Calculated properties

Within HSE06 + transition-state theory with r²SCAN prefactors, a pair of H atoms in an O vacancy of amorphous InGaZnO$_{4}$ (cooling rate 270 K/ps) (mean over sites) (remark: a learned potential made the glass; not checked against measurements; in r2SCAN it would probably ionise first at some sites) is found to have a log10 of the lowest-barrier hop's rate per second (charge 0, H moves among the metals, at 100 °C) of 0.5.